DFT results

Compound, Case, Method, Remark, Result
"OH- and H-passivated Si(100)-2×1 (one of each per dimer, OH lining one side of the row and H the other)", "F atom (bonded to B; one of 3 alike) of intact adsorbed BF3, coverage = 0.85/nm2", PBEsol ΔSCF on r²SCAN+rVV10 geometries, "its lab check passed, but had no case like this", "core-level F 1s binding energy (from the vacuum level of the adsorbate-free surface, calibrated to one measured line) 690.39 eV"
clean (0001) surface of ruthenium, "F atom (in F3W; bonded to W) of the adsorbed product of the step WF4* → WF3* + F* (earlier: WF6 dissociates at its bond to F, then the fragment gives F to the face), coverage = 0.99/nm2", PBEsol ΔSCF on r²SCAN+rVV10 geometries, "its lab check passed, but had no case like this; the product may have lower forms", "core-level F 1s binding energy (from the Fermi level, calibrated to one measured line) 683.65 eV"
gaseous fluoromethane (CH3F), "F atom (bonded to C), molecule in vacuo", r²SCAN ΔSCF on r²SCAN+rVV10 geometries, -, "core-level F 1s binding energy (from the vacuum level, calibrated to one measured line) 692.85 eV; core-level F 1s binding-energy shift (relative to F bonded to H in gaseous HF) -1.46 eV; initial-state part of the F 1s shift (relative to F bonded to H in gaseous HF) -0.36 eV; final-state (screening) part of the F 1s shift (relative to F bonded to H in gaseous HF) -1.10 eV"
amorphous Al2O3 with 7.2 F per nm², "surface F atom (bonded to Al; 0.1 Å below the adsorbate-free surface's top heavy atom) beside intact adsorbed TiCl4, coverage 0.90 per nm²", PBEsol ΔSCF on r²SCAN+rVV10 geometries, "its lab check passed, but had no case like this; one small patch, and a learned potential made the glass; the surface is metastable, as it has a lower form; partly dissociated, with a bond stretched by over 18%; a bond of the surface opens", "core-level F 1s binding energy (from the vacuum level of the adsorbate-free surface, calibrated to one measured line) 691.50 eV"